We ran LAK on r²SCAN geometries on the P-4m2 phase of InAlP2 with zinc substituted for 6.25% of its indium atoms (6.8×10²⁰ dopants per cm³) (ordered alloy, periodic array of neutral dopants, at the undoped r2SCAN lattice, no spin-orbit coupling) (remark: the same calculation in HSE06 missed its lab check) and found that its plasma effective mass of holes (undoped host, rigid bands, same carrier density) is 0.700 m₀ and its unscreened plasmon energy of the undoped host at matched hole density in the rigid-band approximation (RBA) is 1.16 eV. When I-doped 2H-MoTe2 (P63/mmc) with 1% of Te sites substituted (2.6×10²⁰ cm⁻³) (bulk layered crystal, periodic array of neutral dopants, at the undoped r2SCAN+rVV10 lattice, no spin-orbit coupling) is calculated with r²SCAN on r²SCAN+rVV10 geometries (remark: the same calculation in HSE06 missed its lab check), the electron optical mass (pristine host, rigid-band model, same carrier concentration) is 0.570 m₀ and the bare plasma frequency ω_p of the pristine host under rigid-band n-type doping to the same carrier density is 0.793 eV. We ran LAK on r²SCAN geometries on anatase TiO2 (I41/amd) with Sb at 3.12% of the Ti positions and a dopant density of 9.1 × 10²⁰ /cm³ (periodic array of neutral dopants, at the undoped r2SCAN lattice, no spin-orbit coupling) (remark: the same calculation in HSE06 missed its lab check) and found that its electron optical mass (pristine host, rigid-band model, same carrier concentration) is 0.905 m₀ and its bare plasma frequency ω_p of the pristine host under rigid-band n-type doping to the same carrier density is 1.18 eV. We ran HSE06 on r²SCAN+rVV10 geometries on 2H-MoS2 (space group P63/mmc) doped with 2.3×10²¹ cm⁻³ iodine occupying 6.25% of the sulfur sites (bulk layered crystal, periodic array of neutral dopants, at the undoped r2SCAN+rVV10 lattice, no spin-orbit coupling) (remark: this method missed its lab check) and found that its electron optical mass (pristine host, rigid-band model, same carrier concentration) is 0.759 m₀ and its bare plasma frequency ω_p of the pristine host under rigid-band n-type doping to the same carrier density is 2.05 eV. When HfS2 (P-3m1) with N on 5.56% of the S sites (1.7×10²¹ cm⁻³) (bulk layered crystal, periodic array of neutral dopants, at the undoped r2SCAN+rVV10 lattice, no spin-orbit coupling) is calculated with r²SCAN on r²SCAN+rVV10 geometries (remark: the same calculation in HSE06 missed its lab check), the plasma effective mass of holes (undoped host, rigid bands, same carrier density) is 0.879 m₀ and the unscreened plasmon energy of the undoped host at matched hole density in the rigid-band approximation (RBA) is 1.61 eV. When Ge-doped BP (F-43m, 6.7×10²⁰ cm⁻³, 1.56% of B sites substituted) (periodic array of neutral dopants, at the undoped r2SCAN lattice, no spin-orbit coupling) is calculated with TASK on r²SCAN geometries (remark: the same calculation in HSE06 missed its lab check), the electron optical mass (pristine host, rigid-band model, same carrier concentration) is 0.352 m₀ and the bare plasma frequency ω_p of the pristine host under rigid-band n-type doping to the same carrier density is 1.62 eV.